Computed values

When Sc3Cd2In (space group P4/mmm) ((100) plane strained biaxially by +2.4%) is calculated with PET-OMat-S (machine-learned potential), the average volume per atom is 22.7 Å^3/atom.